Simulation summary

## orthorhombic ordered Mg<sub>1.5</sub>Zn<sub>1.5</sub>Ga(110) surface [#63], 7.7 Å thin film
WC results
DOS near E<sub>F</sub> (about ±0.2 eV): 0.367 states/eV per atom

## hexagonal intermetallic CaHgSn(10-10) surface [#186], 8.3 Å thin film
HSE06 results
DOS near E<sub>F</sub> (about ±0.2 eV): 0.421 states/eV per atom

## orthorhombic WVO<sub>4</sub> (tungsten vanadium oxide) [#31], (100) surface plane, 4.2 Å thin film
r²SCAN results
DOS near E<sub>F</sub> (about ±0.2 eV): 0.137 states/eV per atom
spin polarisation in the vicinity of the Fermi level: 97.46 %
maximum local spin moment: 1.189 Bohr magnetons

## rhombohedral intermetallic CoPtNi<sub>3</sub> [#160]
LDA results
DOS near E<sub>F</sub> (about ±0.2 eV): 1.388 states/eV per atom
spin polarisation in the vicinity of the Fermi level: -72.89 %
maximum local spin moment: 1.683 Bohr magnetons

## InSnBi [I4mm], (100) surface, 5.4 Å film
HSE06 results
remark: doubtful
DOS near E<sub>F</sub> (about ±0.2 eV): 0.373 states/eV per atom

## orthorhombic intermetallic V<sub>11</sub>Ir(001) surface [#71], 6.2 Å thin film
PBEsol results
DOS near E<sub>F</sub> (about ±0.2 eV): 1.417 states/eV per atom

## tetragonal intermetallic NiAu<sub>2</sub>Zn(110) surface [#99], 6.0 Å thin film
SG4 results
DOS near E<sub>F</sub> (about ±0.2 eV): 0.508 states/eV per atom

## NbWS3Se [P21/m], sheet, 2 layers
MS1 results
DOS near E<sub>F</sub> (about ±0.2 eV): 0.404 states/eV per atom

## Sc<sub>5</sub>Si<sub>2</sub>Te<sub>2</sub>, film, in (001) orientation,, thickness ≈ 11 Å, indices referred to the ordered cell, Ga substituted for the outermost Sc
HISS results
DOS near E<sub>F</sub> (about ±0.2 eV): 0.531 states/eV per atom

## YTi2Co3 [P4/mmm], (110) surface, 6.3 Å film
HSE06 results
remark: doubtful
DOS near E<sub>F</sub> (about ±0.2 eV): 0.678 states/eV per atom

## orthorhombic intermetallic ScAu<sub>3</sub> [#59]
PBEsol results
DOS near E<sub>F</sub> (about ±0.2 eV): 0.404 states/eV per atom

## hexagonal Y<sub>2</sub>PTe [#194]
r2SCAN+SOC results
DOS near E<sub>F</sub> (about ±0.2 eV): 0.426 states/eV per atom

## RhGaSb [F-43m], (110) surface, 10.8 Å film
r2SCAN+rVV10 results
DOS near E<sub>F</sub> (about ±0.2 eV): 0.464 states/eV per atom

## MgPd2As [Cmcm], (001) surface, 3.6 Å film
PBEsol results
DOS near E<sub>F</sub> (about ±0.2 eV): 0.421 states/eV per atom

## tetragonal intermetallic Ta<sub>3</sub>Mo<sub>2</sub>(110) surface [#139], 6.8 Å thin film
r2SCAN+SOC results
DOS near E<sub>F</sub> (about ±0.2 eV): 0.852 states/eV per atom

## VCo8 [I4/mmm], (110) surface, 20.9 Å film
r²SCAN results
remark: doubtful
DOS near E<sub>F</sub> (about ±0.2 eV): 0.736 states/eV per atom
spin polarisation in the vicinity of the Fermi level: -54.35 %
maximum local spin moment: 1.882 Bohr magnetons

## monoclinic intermetallic Fe<sub>2</sub>Pd<sub>5</sub>(001) surface [#15], 3.5 Å thin film
HISS results
DOS near E<sub>F</sub> (about ±0.2 eV): 0.268 states/eV per atom
spin polarisation in the vicinity of the Fermi level: 16.53 %

## YRh2PdGa4 [R-3m], (11-20) surface, 10.5 Å film
HSE12s results
DOS near E<sub>F</sub> (about ±0.2 eV): 0.433 states/eV per atom

## hexagonal intermetallic CrRh<sub>3</sub> [#187]
r2SCAN+rVV10 results
DOS near E<sub>F</sub> (about ±0.2 eV): 1.086 states/eV per atom
average electron speed at the Fermi level: 3.629 10⁵ m/s

## orthorhombic intermetallic Ag<sub>7</sub>Al<sub>3</sub>(110) surface [#25], 4.7 Å thin film
PBEsol results
remark: doubtful
DOS near E<sub>F</sub> (about ±0.2 eV): 0.317 states/eV per atom

## Ta2VRu5 [Pbam], (100) surface, 13.3 Å film
r²SCAN results
DOS near E<sub>F</sub> (about ±0.2 eV): 0.610 states/eV per atom

## tetragonal intermetallic V<sub>3</sub>Cr<sub>2</sub>Ru(101) surface [#123], 5.5 Å thin film
HSEsol results
DOS near E<sub>F</sub> (about ±0.2 eV): 0.587 states/eV per atom

## rhombohedral intermetallic IrPt<sub>3</sub>Ni<sub>3</sub>(10-11) surface [#148], 11.0 Å thin film
HSE06 results
DOS near E<sub>F</sub> (about ±0.2 eV): 0.310 states/eV per atom
spin polarisation in the vicinity of the Fermi level: -13.71 %
maximum local spin moment: 1.363 Bohr magnetons

## tetragonal SrPd<sub>2</sub>P<sub>4</sub> (strontium palladium phosphide) [#139]
PBEsol results
DOS near E<sub>F</sub> (about ±0.2 eV): 0.179 states/eV per atom
modulus of rigidity (Hill average): 35.50 GPa
polycrystalline Young's modulus (Hill): 95.75 GPa
c<sub>11</sub>: 189.3 GPa
c<sub>12</sub>: 51.77 GPa
c<sub>13</sub>: 78.14 GPa